First-principles data

## AuThSi [P-6m2]
r2SCAN+rVV10 results
magnetic moment per atom: 0.00 μB/atom

## RhPtGa3 [P3m1]
r2SCAN results
magnetic moment per atom: 0.00 μB/atom

## Cd4Al6O12S [I-43m]
r2SCAN results
magnetic moment per atom: 0.00 μB/atom

## K3Nb3O12B2 [P31m]
r2SCAN+rVV10 results
magnetic moment per atom: 0.00 μB/atom

## Li3OI [Pm-3m]
r2SCAN+rVV10 results
magnetic moment per atom: 0.00 μB/atom

## Y2Ba3O5Se [Pmm2]
r2SCAN results
magnetic moment per atom: 0.00 μB/atom

## LuErCl6 [R-3]
r2SCAN results
remark: 4f moments left out
magnetic moment per atom: 0.00 μB/atom

## SnCoHf [P-62m]
r2SCAN results
magnetic moment per atom: 0.00 μB/atom

## AlTe2 [C2/m]
r2SCAN+rVV10 results
magnetic moment per atom: 0.00 μB/atom

## Ni6HfSb [Fm-3m]
r2SCAN results
magnetic moment per atom: 0.00 μB/atom

## CdPb2O2Cl2 [C2/m]
r2SCAN+rVV10 results
magnetic moment per atom: 0.00 μB/atom

## half-Heusler IrNbGe [F-43m]
r2SCAN results
magnetic moment per atom: 0.00 μB/atom

## Ta3Li11O12F2 [P1]
r2SCAN+rVV10 results
magnetic moment per atom: 0.00 μB/atom

## OsLi2O5 [I4mm]
r2SCAN+rVV10 results
magnetic moment per atom: 0.00 μB/atom

## Ta9O21(AsO4) [I-4]
r2SCAN results
magnetic moment per atom: 0.00 μB/atom

## ScRbO2 [R-3m]
BEEF-vdW results
magnetic moment per atom: 0.00 μB/atom